Calculated properties

When L12 CrPd₃ (No. 221) (+4.5% shear, axes [110] and [001]) is calculated with SevenNet-0 (machine-learned potential) (remark: not the ground state; without LO-TO splitting), the highest zone-center phonon is 192 cm⁻¹.
When tetragonal AlAsGa₂P₂ (No. 119) is calculated with GFN1-xTB (tight binding) (remark: without LO-TO splitting), the highest zone-center phonon is 370 cm⁻¹.